Computed values

MoVSe4 (#51) / GAM / density of states within about 0.4 eV of the Fermi level: 0.509 states/eV per atom / spin polarisation near the Fermi level: -20.68 % / largest spin moment on one atom: 0.797 μB
Mo2GaB (#194), neutral Mo-site vacancy, pure-element reservoirs, 32-atom supercell / rev-vdW-DF2 (remark: doubtful: it includes the strain energy of another functional's geometry) / formation energy: 2.4 eV
In2SeS (P-3m1), neutral In-on-S antisite, 32-atom cell, from the pure elements / r²SCAN+D3(BJ) / formation energy: 3.4 eV
Al2AsBi (110) surface (#122), 4.3 Å thin film / hybrid DFT (HSE06) / mean distance to the nearest neighbour: 2.482 Å / distance between the film's outermost nuclei: 3.142 Å / shortest distance between two atoms: 2.398 Å
TiMo2S6 (#8), Mo-site Sb (site 2 of 2), 1 out of 6 / r²SCAN+D3(BJ) / substitution energy: 4.1 eV
Ta3AlB8 (#191), neutral Ta-on-Al antisite, pure-element reservoirs, 48-atom supercell / DFT (r2SCAN) / formation energy: -1.5 eV
Sr4Mg3Ag (P4/mmm), (110) surface, 5.7 Å film / DFT (r2SCAN) / mean distance to the nearest neighbour: 3.329 Å / distance between the film's outermost nuclei: 4.333 Å / shortest distance between two atoms: 3.182 Å
SrAuP (I-4m2) / DFT (PBEsol) / volume: 23 Å³/atom